Calculated properties

Formula	Symmetry	Case	Method	Substitutional energy [eV]
La2 O9 Si1 Ti2	#12	Sn substitutional on Ti (site 1 of 2), 1 in 4	r2SCAN	5.2